the reaction N(CH3)2* → CH3NCH2* + H* on Si-terminated tetragonal MoSi2(112) was studied in optB88-vdW//rev-vdW-DF2 (remark: the same calculation in rev-vdW-DF2 missed its lab check), where its intrinsic activation energy of the surface step, from the adsorbed reactant equals 1.17 eV.
Within rev-vdW-DF2, *Si₂H₆ → *SiH₃SiH₂ + *H on C54-TiSi₂(111) (Si-terminated) (remark: this method missed its lab check) is found to have an intrinsic activation energy of the surface step, from the adsorbed reactant of 0.05 eV and an apparent activation barrier, referenced to the gas-phase reactant of -0.53 eV.
Within rev-vdW-DF2, the surface reaction CHCN_ads → CH_ads + CN_ads over Mo(110) (remark: this method missed its lab check) is found to have an intrinsic activation energy of the surface step, from the adsorbed reactant of 0.45 eV.
the reaction Al(CH3CH(CH2)CH3)2(acac)* → Al(CH3CH(CH2)CH3)(acac)* + CH3CH(CH2)CH3* on Al/Rh-terminated RhAl(110) (acac: acetylacetonate) was studied in rev-vdW-DF2 (remark: this method missed its lab check; only an estimate, as no saddle converged), where its intrinsic activation energy of the surface step, from the adsorbed reactant equals 0.34 eV and its apparent activation barrier, referenced to the gas-phase reactant equals -1.46 eV.
Within r2SCAN+rVV10//rev-vdW-DF2, RhF₅* dissociation to RhF₄* + F* on Si-terminated RhSi(011), a MnP-type structure indexed with b < a < c (remark: the same calculation in rev-vdW-DF2 missed its lab check; the saddle is mainly another motion than the bond's breaking; further bonds break past the saddle) is found to have an intrinsic activation energy of the surface step, from the adsorbed reactant of 0.14 eV.
Within rev-vdW-DF2, the reaction Sc(acac)2* → Sc(CH3C(O)CHC(CH2)O)(acac)* + H* on Al/Sc-terminated Al3Sc(111) (acac: acetylacetonate) (remark: this method missed its lab check) is found to have an intrinsic activation energy of the surface step, from the adsorbed reactant of 0.60 eV.
NH₂N(a) → NHN(a) + H(a) on the Ni(111) facet was studied in rev-vdW-DF2 (remark: this method missed its lab check), where its intrinsic activation energy of the surface step, from the adsorbed reactant equals 1.19 eV.
Within optB88-vdW//rev-vdW-DF2, SiHI₂* → SiI₂* + H* on Co/Si-terminated CoSi₂(110) (remark: the same calculation in rev-vdW-DF2 missed its lab check) is found to have an intrinsic activation energy of the surface step, from the adsorbed reactant of 0.27 eV.